{"compound": "GeSe₂ in non-crystalline form", "system": "one Ne atom, at one cell's bottleneck, in a ring of 10 Ge and 10 Se atoms, centred 2.53 Å from the nearest atom of the undisturbed glass, closest contact Ne to Se 2.77 Å, at the transition state", "method": "r2SCAN+rVV10", "remark": "a learned potential made the glass; the top is approximate, as no saddle converged", "largest harmonic wavenumber of the guest species with the host immobilized [1/cm]": 190, "2nd highest harmonic frequency from the guest-only partial Hessian [1/cm]": 140}